Calculated properties

1. ordered Cd0.5Hg0.5S [No. 156]: DFT-PBEsol (remark: doubtful) direction-averaged lattice contribution to the thermal conductivity at 300 K 2.011 W/m-K, κ_lat ⊥ c at 300 K 2.229 W/m-K, lattice thermal conductivity κL along c at 300 K 1.575 W/m-K, direction-averaged lattice contribution to the thermal conductivity at 300 K with every element isotopically pure 2.036 W/m-K